Relaxed structures from a DFT study of Al(acac)(CH3)2 adsorbed on Ni(111)

They can include metastable forms and reference structures, such as a clean host or a free molecule. Learned potentials proposed many of the starting structures, and made any amorphous part.

A slab (AlC7H13Ni100O2, net moment 62.2 μB), relaxed in rev-vdW-DF2 with the first 50 atoms held:
123
Lattice="12.3637 0 0 -6.1818 10.7072 0 0 0 25" pbc="T T F"
Ni 0 0 6
Ni 2.473 0 6
Ni 4.946 0 6
Ni 7.418 0 6
Ni 9.891 0 6
Ni -1.236 2.141 6
Ni 1.236 2.141 6
Ni 3.709 2.141 6
Ni 6.182 2.141 6
Ni 8.655 2.141 6
Ni -2.473 4.283 6
Ni 0 4.283 6
Ni 2.473 4.283 6
Ni 4.946 4.283 6
Ni 7.418 4.283 6
Ni -3.709 6.424 6
Ni -1.236 6.424 6
Ni 1.236 6.424 6
Ni 3.709 6.424 6
Ni 6.182 6.424 6
Ni -4.946 8.566 6
Ni -2.473 8.566 6
Ni 0 8.566 6
Ni 2.473 8.566 6
Ni 4.946 8.566 6
Ni 0 1.428 8.019
Ni 2.473 1.428 8.019
Ni 4.946 1.428 8.019
Ni 7.418 1.428 8.019
Ni 9.891 1.428 8.019
Ni -1.236 3.569 8.019
Ni 1.236 3.569 8.019
Ni 3.709 3.569 8.019
Ni 6.182 3.569 8.019
Ni 8.655 3.569 8.019
Ni -2.473 5.71 8.019
Ni 0 5.71 8.019
Ni 2.473 5.71 8.019
Ni 4.946 5.71 8.019
Ni 7.418 5.71 8.019
Ni -3.709 7.852 8.019
Ni -1.236 7.852 8.019
Ni 1.236 7.852 8.019
Ni 3.709 7.852 8.019
Ni 6.182 7.852 8.019
Ni -4.946 9.993 8.019
Ni -2.473 9.993 8.019
Ni 0 9.993 8.019
Ni 2.473 9.993 8.019
Ni 4.946 9.993 8.019
Ni 1.233 0.716 10.024
Ni 3.716 0.717 10.027
Ni 6.206 0.711 10.049
Ni 8.667 0.71 10.045
Ni 2.465 2.854 10.027
Ni 4.949 2.852 10.037
Ni 7.41 2.867 10.002
Ni -1.244 4.993 10.046
Ni 1.228 4.989 10.026
Ni 3.705 4.995 10.025
Ni 6.18 4.999 10.025
Ni 8.672 4.989 10.047
Ni -2.462 7.136 10.032
Ni -0.005 7.132 10.037
Ni 2.474 7.141 10.025
Ni 4.945 7.134 10.019
Ni 7.423 7.135 10.025
Ni -3.706 9.282 10.024
Ni -1.228 9.281 10.021
Ni 1.244 9.285 10.032
Ni 3.711 9.293 10.038
Ni 6.181 9.282 10.015
Ni 11.107 0.717 10.074
Ni -0.03 2.837 10.065
Ni 9.884 2.868 10.098
Ni 2.483 0.007 12.026
Ni 4.94 0.003 12.013
Ni 1.246 2.14 12.027
Ni 3.696 2.146 12.029
Ni 6.135 2.171 12.028
Ni 8.575 2.193 11.985
Ni 0.025 4.272 12.01
Ni 2.476 4.282 12.027
Ni 4.934 4.298 12.028
Ni 7.402 4.334 12.013
Ni 1.263 6.422 12.013
Ni 3.714 6.416 12.026
Ni 6.176 6.43 12.028
Ni 8.624 6.461 12.009
Ni 2.477 8.53 12.013
Ni 4.968 8.53 11.992
Ni -4.937 8.572 12.016
Ni -2.474 8.596 12.011
Ni 0.003 8.575 12.007
Ni -6.141 10.695 12
Ni -1.215 6.447 12.074
Ni 1.247 10.69 12.134
Ni 11.116 2.14 12.169
Ni 3.753 10.647 12.18
Ni -2.464 4.354 12.257
C -1.75 5.475 13.82
H -1.149 6.467 13.804
O 7.825 1.878 13.942
C 7.77 0.495 14.027
C 10.367 0.376 14.144
C 2.868 10.501 14.059
O 10.581 1.73 14.204
Al 9.254 3.009 14.232
H -1.08 4.839 14.424
H -2.625 5.756 14.425
H 2.807 9.462 14.403
H -6.09 10.617 14.474
H 5.712 0.478 14.684
H 5.169 9.224 14.694
C 5.278 10.309 14.836
H 0.385 9.631 14.908
C 6.674 0.017 14.952
H 5.233 10.54 15.916
H 6.924 0.312 15.989
C 8.976 3.788 16.009
H 8.21 4.578 15.985
H 9.889 4.21 16.452
H 8.608 2.994 16.679
